Calculated properties

## an N vacancy with added H near the interface of Si3N4 on the polar faces of Al0.25Ga0.75N, 1.4 Å into the amorphous Si3N4 from interface 2, the N face, (000-1), of Al0.25Ga0.75N against Si3N4
DFT (r2SCAN) results
remark: one site in one model; shallow levels aren't counted; the passivant doesn't stay bonded at the defect; its depth differs with its charge
equilibrium trap charge state with the Fermi level at E_v of Al0.25Ga0.75N: 2 e
stable charge q at the Al0.25Ga0.75N conduction-band edge Fermi level position: 0.00 e

## an Al vacancy near the interface of SiO2 on the polar faces of Al0.25Ga0.75N, 0.6 Å into the Al0.25Ga0.75N from interface 1, the metal face, (0001), of Al0.25Ga0.75N against SiO2, at a site bonded to 3 N + 1 O
DFT (r2SCAN) results
remark: one site in one model; shallow levels aren't counted; the defect moves or rebonds away from this site; includes a wider rearrangement of the stack
equilibrium trap charge state with the Fermi level at E_v of Al0.25Ga0.75N: 3 e
stable charge q at the Al0.25Ga0.75N conduction-band edge Fermi level position: -3 e

## interstitial O atom near the interface of Al2O3 with Al0.25Ga0.75N(0001), 0.9 Å into the amorphous Al2O3 from interface 1, the Ga face, (0001), of Al0.25Ga0.75N against Al2O3, bonded to 3 Al at charge +1, bonded to 3 Al at charge -2
DFT (r2SCAN) results
remark: one site in one model; shallow levels aren't counted; the defect moves or rebonds away from this site
equilibrium trap charge state with the Fermi level at E_v of Al0.25Ga0.75N: 0.00 e
stable charge q at the Al0.25Ga0.75N conduction-band edge Fermi level position: -2 e